Calculated properties

crystal; system; method; remark; result
CaMgSi2O6 with an amorphous structure; one triplet O2 molecule, at one cell's bottleneck, in a ring of 1 Ca, 5 Si and 6 O atoms, centred 1.24 Å from the nearest atom of the undisturbed glass, closest contact O to Ca 2.34 Å, at the transition state; r2SCAN+rVV10; "a learned potential made the glass; bonds of the glass change; the search can miss sites where the gas takes an electron or reacts; a lower path may be missing"; "harmonic wavenumber ν̃ of the highest-frequency guest mode in a rigid glass matrix 1490 1/cm; harmonic vibrational frequency of the guest's 2nd highest mode with the glass atoms frozen 350 1/cm; 3rd highest harmonic frequency of the guest (host atoms fixed) 350 1/cm; rigid-host harmonic frequency ω of guest mode 4 (in descending order of frequency) 290 1/cm; rigid-host harmonic frequency ω of guest mode 5 (in descending order of frequency) 240 1/cm"
As2Se3 with an amorphous structure; one Ar atom, saddle point at a single cell's diffusion bottleneck, whose center is 1.71 Å from the closest atom of the guest-free glass, closest contact d(Ar–As) = 3.07 Å; r2SCAN+rVV10; "a learned potential made the glass; a lower path may be missing; the top is approximate, as no saddle converged"; "harmonic wavenumber ν̃ of the highest-frequency guest mode in a rigid glass matrix 170 1/cm; harmonic vibrational frequency of the guest's 2nd highest mode with the glass atoms frozen 70 1/cm"
hydrogenated amorphous Si network (H12Si108) in which 10% of the atoms are H; one Kr atom, at one cell's bottleneck, in a ring of 11 Si atoms, centred 1.74 Å from the nearest atom of the undisturbed glass, closest contact Kr to H 2.46 Å, at the transition state; r2SCAN+rVV10; "a learned potential made the glass; bonds of the glass change"; "harmonic wavenumber ν̃ of the highest-frequency guest mode in a rigid glass matrix 180 1/cm; harmonic vibrational frequency of the guest's 2nd highest mode with the glass atoms frozen 140 1/cm"
amorphous GeSe2; one Xe atom, at one cell's lowest site, centred 3.58 Å from the nearest atom of the undisturbed glass, closest contact Xe to Se 3.75 Å, at rest; r2SCAN+rVV10; a learned potential made the glass; "harmonic wavenumber ν̃ of the highest-frequency guest mode in a rigid glass matrix 50 1/cm; harmonic vibrational frequency of the guest's 2nd highest mode with the glass atoms frozen 40 1/cm; 3rd highest harmonic frequency of the guest (host atoms fixed) 30 1/cm"
GeS2 with an amorphous structure; one H2O molecule, lowest-energy interstitial site of one cell, centre 2.41 Å from the nearest pristine host atom, shortest contact with the host H···S 2.14 Å, static configuration; r2SCAN+rVV10; "a learned potential made the glass; bonds of the glass change"; "rigid-host harmonic frequency ω of guest mode 7 (in descending order of frequency) 300 1/cm; rigid-host harmonic frequency ω of guest mode 8 (in descending order of frequency) 250 1/cm; rigid-host harmonic frequency ω of guest mode 9 (in descending order of frequency) 200 1/cm"
Al3O3N with an amorphous structure; one triplet O2 molecule, saddle point at a single cell's diffusion bottleneck, whose center is 1.08 Å from the closest atom of the guest-free glass, closest contact d(O–Al) = 2.01 Å; r2SCAN+rVV10; "a learned potential made the glass; bonds of the glass change; the search can miss sites where the gas takes an electron or reacts; for the intact gas, which may also react with the glass; the gas is partly an ion, which semilocal DFT favours; some of the gas's spin passes to the glass; the barrier is only a lower bound for its path"; "harmonic wavenumber ν̃ of the highest-frequency guest mode in a rigid glass matrix 1100 1/cm; harmonic vibrational frequency of the guest's 2nd highest mode with the glass atoms frozen 400 1/cm; 3rd highest harmonic frequency of the guest (host atoms fixed) 360 1/cm; rigid-host harmonic frequency ω of guest mode 4 (in descending order of frequency) 310 1/cm; rigid-host harmonic frequency ω of guest mode 5 (in descending order of frequency) 270 1/cm"
Na2Si2O5 with an amorphous structure; one H2O molecule, at one cell's bottleneck, in a ring of 4 Na, 2 Si and 6 O atoms, centred 0.4 Å from the nearest atom of the undisturbed glass, closest contact H to O 1.60 Å, at the transition state; r2SCAN+rVV10; "a learned potential made the glass; bonds of the glass change; for the intact gas, which may also react with the glass; a lower path may be missing"; "rigid-host harmonic frequency ω of guest mode 7 (in descending order of frequency) 390 1/cm; rigid-host harmonic frequency ω of guest mode 8 (in descending order of frequency) 270 1/cm"
Y2Si2O7 with an amorphous structure; one H2O molecule, lowest-energy interstitial site of one cell, centre 2.35 Å from the nearest pristine host atom, shortest contact with the host H···O 1.63 Å, static configuration; r2SCAN+rVV10; "a learned potential made the glass; for the intact gas, which may also react with the glass"; "rigid-host harmonic frequency ω of guest mode 7 (in descending order of frequency) 350 1/cm; rigid-host harmonic frequency ω of guest mode 8 (in descending order of frequency) 280 1/cm; rigid-host harmonic frequency ω of guest mode 9 (in descending order of frequency) 260 1/cm"
Ta3N5 with an amorphous structure; one triplet O2 molecule, lowest-energy interstitial site of one cell, centre 2.32 Å from the nearest pristine host atom, shortest contact with the host O···Ta 2.23 Å, static configuration; r2SCAN+rVV10; "a learned potential made the glass; bonds of the glass change; the search can miss sites where the gas takes an electron or reacts; for the intact gas, which may also react with the glass; the gas is partly an ion, which semilocal DFT favours; some of the gas's spin passes to the glass"; "harmonic wavenumber ν̃ of the highest-frequency guest mode in a rigid glass matrix 1030 1/cm; harmonic vibrational frequency of the guest's 2nd highest mode with the glass atoms frozen 590 1/cm; 3rd highest harmonic frequency of the guest (host atoms fixed) 370 1/cm; rigid-host harmonic frequency ω of guest mode 4 (in descending order of frequency) 320 1/cm; rigid-host harmonic frequency ω of guest mode 5 (in descending order of frequency) 210 1/cm; rigid-host harmonic frequency ω of guest mode 6 (in descending order of frequency) 160 1/cm"
TiO2 with an amorphous structure; one N2 molecule, lowest-energy interstitial site of one cell, centre 2.21 Å from the nearest pristine host atom, shortest contact with the host N···O 2.34 Å, static configuration; r2SCAN+rVV10; a learned potential made the glass; "harmonic wavenumber ν̃ of the highest-frequency guest mode in a rigid glass matrix 2460 1/cm; harmonic vibrational frequency of the guest's 2nd highest mode with the glass atoms frozen 370 1/cm; 3rd highest harmonic frequency of the guest (host atoms fixed) 280 1/cm; rigid-host harmonic frequency ω of guest mode 4 (in descending order of frequency) 240 1/cm; rigid-host harmonic frequency ω of guest mode 5 (in descending order of frequency) 120 1/cm; rigid-host harmonic frequency ω of guest mode 6 (in descending order of frequency) 90 1/cm"
HfAl2O5 with an amorphous structure; one H2 molecule, lowest-energy interstitial site of one cell, centre 1.88 Å from the nearest pristine host atom, shortest contact with the host H···O 2.10 Å, static configuration; r2SCAN+rVV10; "a learned potential made the glass; for the intact gas, which may also react with the glass"; "harmonic wavenumber ν̃ of the highest-frequency guest mode in a rigid glass matrix 4250 1/cm; harmonic vibrational frequency of the guest's 2nd highest mode with the glass atoms frozen 910 1/cm; 3rd highest harmonic frequency of the guest (host atoms fixed) 770 1/cm; rigid-host harmonic frequency ω of guest mode 4 (in descending order of frequency) 570 1/cm; rigid-host harmonic frequency ω of guest mode 5 (in descending order of frequency) 440 1/cm; rigid-host harmonic frequency ω of guest mode 6 (in descending order of frequency) 360 1/cm"
amorphous SiOₓ with x = 1.75 (modelled as Si40O70); one triplet O2 molecule, at one cell's lowest site, centred 2.97 Å from the nearest atom of the undisturbed glass, closest contact O to O 3.02 Å, at rest; r2SCAN+rVV10; "the glass is a bond-switching model; the search can miss sites where the gas takes an electron or reacts"; "harmonic wavenumber ν̃ of the highest-frequency guest mode in a rigid glass matrix 1630 1/cm; harmonic vibrational frequency of the guest's 2nd highest mode with the glass atoms frozen 110 1/cm; 3rd highest harmonic frequency of the guest (host atoms fixed) 90 1/cm; rigid-host harmonic frequency ω of guest mode 4 (in descending order of frequency) 80 1/cm; rigid-host harmonic frequency ω of guest mode 5 (in descending order of frequency) 70 1/cm; rigid-host harmonic frequency ω of guest mode 6 (in descending order of frequency) 30 1/cm"